DFT results

PBE+D3(BJ) run on MgO [Fm-3m], (001) surface, 4.2 Å film finished: ionization potential = 5.28 eV; vs measured: MgO (Fm-3m): ionisation energy = 6.7 eV (MIES)
DFT-PBE run on La3Pb7 [Cmmm], (100) surface, 9.5 Å film (remark: doubtful: it includes the strain energy of another functional's geometry) finished: surface energy σ = 0.56 J/m^2
DFT (LDA) run on Ti₃MoN₂ [Imm2] finished: heat of formation = -1.38 eV atom⁻¹
DFT (LDA) run on TiVCo₂Si₂ [P2₁/m], (0 1 0) facet, 5.4 Å thick film finished: mean distance to the closest neighbouring atom = 2.278 Å, slab thickness between the outermost nuclei = 3.895 Å, minimum interatomic distance = 2.151 Å
PBE+D3(BJ)+U run on ordered Mg₀.₂₅Zn₀.₇₅O [P4̄3m], Cu-for-Zn substitution, 16.7% Cu doping finished: calculated electronic gap between occupied and empty levels = 1.692 eV
DFT-PBE run on Nb₂WMo₂ [Fmm2], (0 1 0) facet, 9.1 Å thick film finished: mean distance to the closest neighbouring atom = 2.723 Å, slab thickness between the outermost nuclei = 6.912 Å, minimum interatomic distance = 2.674 Å
HSE06@PBE run on antifluorite Na2S [Fm-3m] finished: calculated direct gap E_g,dir = 3.391 eV
DFT-r2SCAN run on ordered Mo₀.₅W₀.₅S₂, sheet finished: electron affinity χ = 4.26 eV
MACE-MPA-0 (machine-learned potential) run on NbWSe₄ [P6̄m2], Sb-for-W substitution, 1-in-4 replacement (remark: doubtful: it includes the strain energy of another functional's geometry) finished: substitution energy = 2.73 eV
DFT-PBE run on L11 NiCu, (101̄0) facet, 5.7 Å thick film (remark: doubtful: it includes the strain energy of another functional's geometry) finished: surface energy σ = 1.93 J/m^2
DFT-PBEsol run on tetragonal gamma-lithium aluminium oxide, neutral interstitial Al, 32-atom supercell, elemental reference states finished: ΔE_f = 4.51 eV
AM05 run on MnAs (manganese monoarsenide) [Pnma], (0 0 1) facet, 6.0 Å thick film finished: E_vac − E_F = 4.76 eV